Compound, Symmetry, Case, Theory, Remark, Result
CaMg2PBi, #156, -, HISS, -, calculated smallest direct gap 1.539 eV
strontium oxide (SrO3), #41, -, HSE12, -, calculated smallest direct gap 5.152 eV; hole mass (harmonic mean over directions) 2.038 m_e
(100) Ga5NAs4 surface, #44, film thickness 5.8 Å, HSE06, -, calculated smallest direct gap 1.365 eV
(11-20) Mg2Zn3S3Te2 surface, #160, film thickness 6.1 Å, r²SCAN, -, calculated smallest direct gap 2.779 eV
(100) Tl3SeF surface, #11, film thickness 15.2 Å, HSE06, -, calculated smallest direct gap 1.742 eV
thallium cadmium antimonide (TlCdSb), -, "thin (010)-oriented layer, t ≈ 10 Å, outermost Tl atoms replaced with In", HISS+SOC, -, calculated smallest direct gap 0.615 eV
cesium lithium antimonide (CsLi2Sb), #59, "(100) slab, film thickness 14.3 Å", HISS+SOC, -, calculated smallest direct gap 1.762 eV
barium magnesium sulfide (BaMgS2), #59, -, HISS, -, calculated smallest direct gap 3.611 eV
WMoS2Te2, #6, "atomically thin sheet, 1-layer slab", GW (G₀W₀@r2SCAN), -, calculated smallest direct gap 2.179 eV
(010) KCN6O2 surface, #2, film thickness 12.1 Å, HSE06, -, calculated smallest direct gap 4.614 eV
(001) Bi2SO6 surface, #15, film thickness 3.9 Å, HISS, -, calculated smallest direct gap 5.682 eV
(100) Al5P2As3 surface, #5, film thickness 4.4 Å, PBEsol, doubtful: the gap is so narrow that the bands may be crossed or inverted, calculated smallest direct gap 0.252 eV
lutetium copper oxide (LuCuO3), #62, "(100) slab, film thickness 6.1 Å", HSE12s+SOC, -, calculated smallest direct gap 2.264 eV
delafossite CuAlO2, R-3m, "(11-20) surface, 7.1 Å film", r²SCAN, -, calculated smallest direct gap 1.833 eV
WMo2S6, Cm, "sheet, 2 layers", mBEEF, -, calculated smallest direct gap 1.235 eV
(100) AcHO2 surface, #11, film thickness 4.3 Å, TASK, doubtful: the result may have an error that comes from the set-up or the analysis, calculated smallest direct gap 4.466 eV